Simulation summary

## ScGaTeO6 (P312, #149)
NEVPT2 results
energy of the ⁴T2 crystal-field band of trivalent chromium: 1.50 eV
position of the Cr³⁺ ⁴T_1(⁴F) absorption band: 2.38 eV